Simulation summary

According to PBE+D3(BJ), a sheet of Sn3S3TeSe2 (remark: doubtful: it includes the strain energy of another functional's geometry) has an energy of mixing from SnSSe and SnSTe as such sheets of -1.360 meV/atom.